Computed values

HISS predicts that a Si dangling bond (backed by two O and one Si) near the interface of SiO2 on Si(001) (model 2) (0.9 Å into the amorphous SiO2 from interface 1, total charge +1, reaction: Si-H + H in a bond of the channel → bare Si + H2) (remark: one path at one site in one model; the bonds that change differ from those named; the same calculation in HSE06 missed its lab check) has a forward reaction barrier of 1.60 eV.
r²SCAN gives a Si dangling bond backed by two C and one N near the nitrided SiO<sub>2</sub>/4H-SiC(11-20) interface (0.6 Å into the 4H-SiC from interface 1, total charge +1, reaction: Si-H + H on an anion → bare Si + H2) (remark: one path at one site in one model; the same calculation in HSE06 missed its lab check) a forward reaction barrier of 2.00 eV, a barrier height for the reverse reaction of 0.34 eV and a total-energy change from initial to final state of 1.66 eV.
HSE gives O vacancy near the amorphous SiO<sub>2</sub>/amorphous InGaZnO<sub>4</sub> interface (5.5 Å into the amorphous SiO2 from interface 1, total charge +1, reaction: among the atoms of Si-H-Si, a step that breaks O-Si and Si-H and forms In-O, O-H and Si-Si) (remark: one path at one site in one model; a more direct path may be much lower; not checked against measurements) a forward reaction barrier of 5.19 eV and a barrier height for the reverse reaction of 3.71 eV.
HSE gives Si DB with N_2O backbonding near the Si<sub>4</sub>O<sub>5</sub>N<sub>2</sub>/Si(001) interface (1.9 Å into the amorphous Si4O5N2 from interface 1, total charge 0, reaction: Si-H + HCl → Si-Cl + H2) (remark: one path at one site in one model; not checked against measurements) a forward reaction barrier of 1.89 eV, a barrier height for the reverse reaction of 2.14 eV and a total-energy change from initial to final state of -0.25 eV.